First-principles data

| crystal | symmetry | case | method | remark | result |
|---|---|---|---|---|---|
| reaction of adsorbed SiF with adsorbed H to give adsorbed HF and adsorbed Si on the Si-terminated (112) surface of tetragonal WSi2 | - | - | optB88-vdW//rev-vdW-DF2 | not checked against measurements; the surface itself rearranges | ΔE_rxn (species adsorbed separately) 1.50 eV |
| MoOClI⁺ → O⁺ + MoClI in the gas phase | - | - | ωB97M-V//ωB97X-D3(BJ) | not checked against measurements | fragmentation energy at 0 K 11.19 eV |
| Na_Sn in free-standing monolayer 1T-SnS2 | - | - | r2SCAN+rVV10+SOC | such values missed their lab check | ε(-1/-2) − E_v 2.17 eV; E_c − ε(-1/-2) -0.22 eV; (-1/-2) charge transition level relative to the vacuum level -4.94 eV |
| bare Mo(110) | - | MoO2Cl2 adsorbed on a full inhibitor layer of butylamine (bound by BuNH2 → C4H10N* + ½ H2; 5.9 per nm²), 1.54 nm² cell | optB88-vdW//r2SCAN+rVV10 | not checked against measurements; it binds more strongly between the inhibitors; the adsorbed precursor is ionized, so this holds only at about one per cell | energy change on adsorption of the intact molecule (negative if bound) -0.78 eV |
| the gas-phase reaction NbCl3 → NbCl2 + Cl | - | - | RPBE//PBE0-D3(BJ) | not checked against measurements | Δ_rH(298 K) 409.7 kJ/mol |
| α-cristobalite SiO2(101) surface with 4.9 single silanol groups/nm² | - | reaction O-SiHCl2* + H → O-SiCl2* + H2 (hydrogen abstraction by a radical; following O-H* + SiHCl3 → O-SiHCl2* + HCl; the grafted Si is bonded to one O of the surface), 1.63 nm² surface cell | transition-state theory on HSE06-D3(BJ)//r2SCAN+rVV10 with a ωB97M-V cluster correction | not checked against measurements | log10 of the reaction rate per free site (s⁻¹) from the gas phase at 1 Torr and 100 °C 3.6; log10 of the reaction rate per free site (s⁻¹) from the gas phase at 1 Torr and 200 °C 4.2; log10 of the reaction rate per free site (s⁻¹) from the gas phase at 1 Torr and 300 °C 4.5; log10 of the reaction rate per free site (s⁻¹) from the gas phase at 1 Torr and 400 °C 4.8 |
| gaseous SiH2I2⁻ | - | doublet, anion of: diiodosilane | ωB97X-D3(BJ) | - | silicon–hydrogen distance (centre to ligand) 1.491 Å; silicon–iodine distance (centre to ligand) 2.670 Å; angle H-Si-H 106 deg; minimum bond angle θ(H–Si–I) 96 deg; max. bond angle H-Si-I 97 deg; angle I-Si-I 159 deg |
| β-Si3N4(0001) with 6.0 NH2 and 6.0 NH per nm² | - | etch step (*N)2(*NH)Si(CF3) + HCl(g) → (*N)2(*NH)SiCl + CHF3(g) (HCl replacing CF3), 1.50 nm² cell | transition-state theory on HSE06-D3(BJ)//r2SCAN+rVV10 | r2SCAN+rVV10 missed its lab check on barriers | log10 of the reaction rate per free site in s⁻¹ from the gas phase at 1 Torr and 25 °C -31.3; log10 of the reaction rate per free site in s⁻¹ from the gas phase at 1 Torr and 250 °C -16.5; log10 of the reaction rate per free site in s⁻¹ from the gas phase at 1 Torr and 600 °C -8.5; log₁₀ of the surface reaction rate constant k (s⁻¹) from the adsorbed state at 25 °C -25.5; log₁₀ of the surface reaction rate constant k (s⁻¹) from the adsorbed state at 250 °C -9.4 |
| freestanding HfO2 membrane with (111) faces and 5 cation layers, derived from the monoclinic P21/c polymorph | - | 1 H2O adsorbed on each surface per 49 Å² cell | r2SCAN on r2SCAN+rVV10 geometries | the same calculation in r2SCAN+rVV10 missed its lab check | E_surf (mean of both faces, relative to the crystal and free H2O at 0 K) 0.91 J/m2; ΔE per adsorbed H2O with respect to the clean film (negative when adsorption is favored) -1.754 eV |
| HfO2 (polar orthorhombic Pca2₁) doped with Fe on 18.8% of the cation sublattice and charge-balanced by vacancies on 4.69% of O sites | - | zero stress, single Hf26Fe6O61 SQS, single domain, axis 1 ∥ long axis, axis 3 ∥ P (fluorite reference) | r2SCAN+rVV10 | - | clamped-ion piezoelectric stress constant e33 0.54 C/m2; e33 (internal-strain contribution) -2.06 C/m2; elastic constant C33 without internal-strain relaxation 438 GPa |
| In-Ga-Zn oxide (amorphous, 2:1:2 metal atomic ratio) | - | O atom (bonded to 1 Ga and 3 Zn; 3.35 Å from the defect) at an O vacancy (charge 0; the missing O was bonded to 1 In and 3 Zn; nearest metals Zn at 1.5 Å, Zn at 1.6 Å, In at 2.0 Å, Zn at 3.1 Å and Ga at 3.6 Å) | r²SCAN | such values missed their lab check; a learned potential made the glass | C_Q(¹⁷O) -3.28 MHz; quadrupole asymmetry parameter η 0.44 |
| amorphous InGaZnO4 | - | O atom (bonded to 1 In and 2 Ga; 3.28 Å from the defect) at an O vacancy (charge 0; the missing O was bonded to 3 In and 1 Zn; nearest metals In at 1.7 Å, Zn at 1.7 Å, In at 2.3 Å, In at 2.6 Å and Ga at 3.6 Å) | LAK on r2SCAN geometries | such values missed their lab check; a learned potential made the glass | C_Q(¹⁷O) 5.17 MHz |
| 4H-carborundum | - | silicon–carbon divacancy, C(k) and Si(k) sites, spin moment 1 μB in the -1 charge state and 0 μB in the -2 charge state, with the -2 state in a metastable geometry | r2SCAN + one-dimensional multiphonon theory with HSE06 coupling | such values missed their lab check badly, and real capture can be far faster | direct multiphonon-emission cross section for conduction-band electron capture at 300 K, q = -1 2.4e-18 cm² |
| gas-phase dissociative ionization e⁻ + WO2(OEt)2 → WO2(OEt)⁺ + OEt + 2 e⁻ | - | - | ωB97M-V//ωB97X-D3(BJ) | not checked against measurements; a structure keeps a stray imaginary mode | thermochemical reaction threshold ΔE(0 K) 13.26 eV |
| protonolysis channel of the gas-phase NbCl5 + (CH3)3CNH2 reaction leading to Nb((CH3)3CNH)Cl4 + HCl | - | - | PBE0-D3(BJ)//ωB97X-D3(BJ) | the same calculation in ωB97M-V missed its lab check on transition metals' reaction enthalpies | Δ_rH(298 K) 9.1 kJ/mol |
| a-Al2O3 slab with 7.2 surface OH per nm² | - | reaction OH* + phenol → OPh* + H2O, A = 1.11 nm², P = 10 Pa | transition-state theory on r2SCAN+rVV10 | this method missed its lab check on sticking probabilities; one patch of a glass that a learned potential made; the slab has a lower form | decadic logarithm of the reverse reaction rate constant, k in s⁻¹, at 250 °C 11.1; log10 of the reaction probability at 250 °C -1.0 |
| gaseous RuF2⁺ | - | quartet, cation of: ruthenium difluoride | ωB97X-D3(BJ) | - | Hirshfeld partial charge on ruthenium 1.31 e; partial charge per F atom (Hirshfeld) -0.15 e; Hirshfeld spin population on the Ru atom 2.47; Hirshfeld N_α − N_β for each F atom 0.26 |
| Hf0.5Zr0.5O2 (polar orthorhombic Pca2₁) doped with Be on 9.38% of the cation sublattice and charge-balanced by vacancies on 4.69% of O sites | - | no applied stress, one SQS realization with cell contents Zr15Hf14Be3O61 | r2SCAN+rVV10 | not checked against measurements | a-axis lattice parameter 5.231 Å; cell parameter b 5.005 Å; unit-cell parameter c 5.073 Å |
| Zr-doped rutile TiO2 (1 Zr replacing Ti in 8 formula units) | - | pseudomorphic (110) layer on RuO2, SG C2, ideal rutile axes a ≤ b | LDA | the same calculation in PBEsol on the r2SCAN+rVV10 structure missed its lab check; functionals give different space groups; for one orientation of the dopants | ε_∞,aa 7.28; ε_∞ along b 7.28; c-axis electronic dielectric constant 8.24 |
| bare W(110) | - | MoCl5 adsorbed on a full inhibitor layer of methanesulfonic acid (bound by MeSO3H → CH3SO3* + ½ H2; 6.1 per nm²), 1.48 nm² cell, gas at 10 Pa | transition-state theory on rev-vdW-DF2//r2SCAN+rVV10 | not checked against measurements; each molecule is taken to wait as the bound ion; the adsorbed precursor is ionized, so this holds only at about one per cell; with estimated vibrations | log10 of the equilibrium fractional coverage of the molecular (non-dissociated) precursor state at 400 °C, ignoring its reactions -1.5 |
| Cu | Fm-3m | Ir migration by the vacancy mechanism, on Cu's site, paired with a vacancy of Cu | optB86b-vdW on r2SCAN geometries | not checked against measurements | activation energy for migration in three dimensions 1.41 eV; energy of the highest solute–vacancy exchange transition state above the lowest-energy solute–vacancy pair 1.41 eV; E_b(solute–vacancy), with E_b > 0 for attraction 0.03 eV |
| the aqueous conversion of [BiCl(H2O)7]²⁺ (dodecahedral, singlet) to [BiCl(H2O)5]²⁺ (pentagonal pyramidal, singlet) | - | balanced by liquid water | r2SCAN-D4/SMD//B3LYP-D4 with no outer waters | not checked against measurements | standard Gibbs energy change at 25 °C 15.6 kJ/mol |
| the aqueous cleavage of the Y-O bond of YF2(H2O)-OY(OH)2(H2O) (a cluster model of Y2O3) by F⁻ | - | 3 further explicit waters, etchant at 1 mol/L, a path on which the metal first binds the new group | PBE0-D3(BJ)/SMD//B3LYP-D4 | this method missed its lab check; includes the metal's uptake of water; the metal may hold too few waters; forms with a further bridge, which can be much lower, were left out | G_rel of the product complex (25 °C, reference: infinitely separated reactants) -44.3 kJ/mol |
| Al+Ta co-substituted Hf0.5Zr0.5O2 with the tetragonal P42/nmc structure (cation-site fractions: 3.12% Al, 3.12% Ta) | - | no applied stress, one SQS realization with cell contents Hf15Zr15AlTaO64 | r2SCAN+rVV10 | - | volume/cation 33.21 Å3 |
| bare Ru(0001) | - | reaction Ru(tmm)(CO)3 → C7H5O3Ru* + H* (by C-H scission; Ru(tmm)(CO)3 = tricarbonyl(trimethylenemethane)ruthenium) at a full inhibitor layer of HCOOH (bound by HCOOH → CHO2* + ½ H2; 7.6 per nm²), less one molecule per cell,, 1.57 nm² cell | optB88-vdW//r2SCAN+rVV10 | not checked against measurements; an unconfirmed saddle; the inhibitors move aside, over an unknown barrier | energy of the transition state with respect to the separated reactants 1.12 eV; activation barrier from the adsorbed state 1.90 eV; change in transition-state energy on inhibition, inhibited minus uninhibited, most favourable site on each surface 3.85 eV |
| single gas-phase pair of neutral Ca and Hf atoms | - | lowest-lying state found, rV(r)/(Z_1Z_2) in atomic units | scalar-relativistic r2SCAN | not checked against measurements | Coulomb screening factor for atoms 0.7 Å apart 0.0203; Coulomb screening factor for atoms 0.8 Å apart 0.0139; Coulomb screening factor for atoms 0.9 Å apart 0.00960 |
| initially bare Pt(111), after adsorbing 11.2 H per nm² | - | 0.80 nm² cell | r2SCAN+rVV10 | from a provisional projection; r2SCAN+rVV10's magnetism here may be an artefact | mean ICOHP per H–Pt bond for H adsorbed in an fcc hollow and coordinated to 3 Pt -1.68 eV; average H-Pt bond order (ICOBI) for added H at an fcc hollow site bonded to 3 Pt 0.23 |
| gas-phase dissociation TeCl(SMe) → Te(SMe) + Cl | - | - | ωB97M-V//ωB97X-D3(BJ) | not checked against measurements | dissociation energy at 0 K 2.60 eV |
| bixbyite diindium trioxide | - | In-site Al, at the In site with 6 O neighbors (average distance 2.18 Å), spin moment 1 μB in the +1 charge state and 0 μB in the 0 charge state, with the +1 charge state in a metastable structure | HSE06 | from an extrapolated curve; such values missed their lab check | E(q = +1, R_eq of q = 0) − E(q = +1, R_eq of q = +1) 0.73 eV; Huang–Rhys factor S for relaxation in charge state +1 from the geometry of charge state 0 22 |
| gas-phase ligand exchange Pt(MeCp)(CH3)3 + AlH(CH3)2 → PtH(MeCp)(CH3)2 + Al(CH3)3 | - | - | ωB97M-V//ωB97X-D3(BJ) | not checked against measurements | TS enthalpy at 298 K relative to separated reactants (singlet pathway, step 2 of 2) 10.3 kJ/mol |
| Ir on Ti's site in amorphous Ti47N33O20 | - | mean over sites | PBEsol on r2SCAN geometries | not checked against measurements; a learned potential made the glass | E_sub (vs. bulk Ir and bulk Ti) 3.94 eV |
| elementary step *AlH3Cl + *IrCl2 → *AlH2Cl + *IrHCl2 on the Ir(111) surface | - | - | harmonic transition-state theory on RPBE//rev-vdW-DF2 | a bond is so stretched that an adsorbate may be little more than its pieces; the barrier may be far too high, as the path may not begin at the reactant's lowest pose; only an estimate, as no saddle converged | log10 k_fwd (s⁻¹ per site, unit coverages) at 200 °C 6.5; log10 k_fwd (s⁻¹ per site, unit coverages) at 300 °C 7.6; log10 k_fwd (s⁻¹ per site, unit coverages) at 400 °C 8.3; log10 of the reverse reaction rate per site in s⁻¹ at unit coverages and 300 °C 7.2 |